Simulation summary

r²SCAN gives monoclinic C2F3KO3 in Pm, monoclinic (element: O) a mean screening shift of O 1s of 4.09 eV.
r²SCAN gives alpha-silver metavanadate (element: O) a mean screening shift of O 1s of 0.93 eV.